At the HSE06 + spin-orbit coupling level, an AlSb/AlGaSb (Al fraction 0.5625) heterostructure, coherently strained to (001)-oriented GaSb shows a conduction band offset E$_c$(Al$_{0.5625}$Ga$_{0.4375}$Sb) − E$_c$(AlSb) of -0.025 eV, a valence band offset E$_v$(AlSb) − E$_v$(Al$_{0.5625}$Ga$_{0.4375}$Sb) of -0.199 eV, a calculated band gap of AlSb of 1.456 eV and a calculated band gap of Al$_{0.5625}$Ga$_{0.4375}$Sb of 1.232 eV. At the a dielectric-dependent hybrid + spin-orbit coupling level, a β-Al$_{0.75}$In$_{0.25}$GaO$_3$/β-AlGaO$_3$ heterostructure, coherently strained to (001)-oriented β-Ga$_2$O$_3$ shows a conduction band offset E$_c$(β-AlGaO$_3$) − E$_c$(β-Al$_{0.75}$In$_{0.25}$GaO$_3$) of 0.484 eV, a calculated band gap of β-Al$_{0.75}$In$_{0.25}$GaO$_3$ of 5.496 eV and a calculated band gap of β-AlGaO$_3$ of 6.044 eV.